Calculated properties

1. Pd2ZrCa (P4/mmm, #123): DFT (r2SCAN) calculated electronic band gap 0.0 eV
2. Rh2HfGd (P4/mmm, #123): DFT (r2SCAN) rms group velocity of electrons at the Fermi energy 5.13 10⁵ m/s, ωp (E ∥ a) 4.60 eV, ħω_p,b 4.60 eV, c-axis plasma energy ħω_p 5.44 eV
3. Al3Ca2Si (R-3m, #166), (01-15)-oriented surface: DFT (r2SCAN) work function Φ 3.3 eV
4. VHf15O32 (Im-3m, #229): DFT (r2SCAN) crystallographic density Dx 10.62 g/cm³, formation energy ΔEcp relative to the most competing phases 107 meV/atom
5. CdAlSbSe (R3m): DD-r2SCANH with spin-orbit coupling Eg^dir − Eg (DD-r2SCANH) 0.00 eV
6. V2Mg3O8 (Cmce, #64): DFT (r2SCAN) incompressibility 120 GPa
7. Gd2CaTe4 (P2/m, #10): DFT (r2SCAN) incompressibility 34 GPa
8. InSiTe3 (P-31m, #162): the RPA on parting layers (on PBEsol's orbitals, with r2SCAN+rVV10's spacing and relaxation) RPA exfoliation energy 16.2 meV/Å²
9. In12P12ClF71 (Cm, #8): DFT (r2SCAN) crystallographic density Dx 3.56 g/cm³, formation energy ΔEcp relative to the most competing phases 40 meV/atom, cohesion energy 3.99 eV/atom
10. ZnRu2O6 (P321): DFT (r2SCAN) incompressibility 226 GPa
11. Ba8Sr7ZrO32 (P1, #1): DFT (r2SCAN) shear modulus G 31 GPa, modulus of elasticity in tension 81 GPa
12. Nb2PdTe6 (C2/m), (40-3) surface: r2SCAN+rVV10 surface energy per unit area 0.3 J/m^2
13. ordered In0.75Al0.25As (P-43m, #215), Ag interstitial (Ag_{i}): the study of a defect (r2SCAN+rVV10, against HSE06's band edges) mid-gap defect formation energy in the most favourable chemical-potential limit 1.21 eV, midgap interstitial formation energy E_form relative to the elemental phase 1.21 eV
14. pseudobrookite TiGa2O5: hybrid DFT (HSE06) formation energy per atom -2.4 eV/atom
15. perovskite VTbO3 (Pnma, #62), element: V: r2SCAN+U (U by linear response) (remark: 4f levels left out) r²SCAN+U bandgap Eg (U from r²SCAN linear response, no V) 4.15 eV
16. Ta3ZrC4 (I4/mmm, #139): DFT (r2SCAN) crystallographic density Dx 12.30 g/cm³, formation energy ΔEcp relative to the most competing phases 16 meV/atom, cohesion energy 8.25 eV/atom, total density of states (TDOS) at EF 0.29 per eV per atom
17. Tm2SrO4 (Pnma, #62): the study of doping limits (r2SCAN+rVV10, against HSE06's band edges) upper limit of the Fermi level under n-type doping, measured down from the CBM 0.19 eV, p-type doping limit relative to the valence band maximum 0.36 eV
18. Hg5Te4Se (I-4): r2SCAN+rVV10 volume per atom 34 Å³ per atom
19. Mn2Ir (Cmcm): DFT (r2SCAN) incompressibility 157 GPa
20. Sc5GeTe4 (I4/m), (001) surface: DFT-PBEsol work function Φ 3.6 eV
21. AlYSe3 (Pm, #6), (201)-oriented surface: DFT (r2SCAN) (remark: perhaps lowered by a distortion) surface energy per unit area 0.4 J/m^2
22. Al15FeSb12As4 (R3m, #160): r2SCAN+rVV10 total magnetic moment per atom 0.0 μB/atom
23. TiMnPt2 (I4/mmm): DFT (r2SCAN) site magnetic moment (max.) 4.00 Bohr magnetons, saturation magnetization 0.00 T, unsigned degree of spin polarisation at EF 0.00 %, energy of the lowest non-ferromagnetic order relative to the ferromagnetic state -35 meV per magnetic atom
24. UTaO5 (P2221): DFT (r2SCAN) site magnetic moment (max.) 0.86 Bohr magnetons, saturation magnetization 0.00 T, energy of the lowest non-ferromagnetic order relative to the ferromagnetic state -10 meV per magnetic atom
25. Zn4SrO5 (P3m1, #156): r2SCAN, without spin-orbit coupling, over all directions me* 0.38 m_e
26. zinc-blende GeC (F-43m, #216): DFT (r2SCAN) crystallographic density Dx 5.90 g/cm³, formation energy ΔEcp relative to the most competing phases 368 meV/atom, cohesion energy 5.38 eV/atom
27. keatite SiO2: r2SCAN+rVV10 total magnetic moment per atom 0.0 μB/atom
28. PdRuSc2 (P4/mmm, #123): hybrid DFT (HSE06) calculated electronic band gap 0.0 eV
29. AgCrS2O8 (C2/m, #12): r2SCAN+rVV10 calculated direct gap Eg^dir 2.70 eV
30. Sc2ZrN3 (Immm), interstitial Ar: DFT (r2SCAN) Ar binding energy (one added atom) -12.28 eV, lattice volume expansion due to a single argon interstitial 27.1 Å³, Ar-induced change in net cell magnetic moment (one atom added) 0.00 Bohr magnetons
31. Nb3Fe8Pt (R3m), (0001) surface: RPBE E_ads(H) from RPBE -0.65 eV
32. Mn2ZnF6 (P42/mnm, #136): r2SCAN+U crystallographic density Dx 4.23 g/cm³, formation energy ΔEcp relative to the most competing phases 3 meV/atom